Calculated properties

The (001) face of B19 VPt was studied in BEEF-vdW, on RPBE's structures, where its adsorption energy of O by BEEF-vdW equals -1.23 eV.